First-principles data

Within HSE06-D3(BJ)//r2SCAN+rVV10 with a CCSD(T) cluster correction, the reaction O-AlMeCl* + H2O2 → O-AlCl(OOH)* + CH4 (co-reactant's ligand exchange; following O-H* + AlMe2Cl → O-AlMeCl* + CH4; the grafted Al is bonded to one O and one OH of the surface) on hydroxylated α-cristobalite SiO₂(101) (single silanols, 4.9 OH/nm²) (computational cell spanning 1.63 nm^2) (remark: not checked against measurements) is found to have a ΔE_ads of the pre-reaction complex (negative when bound) of -0.82 eV, an E(separated products) − E(separated reactants) of -1.53 eV, a ΔE (separated reactants → adsorbed products, before desorption) of -1.73 eV and a desorption energy E_des of the gaseous product of 0.20 eV.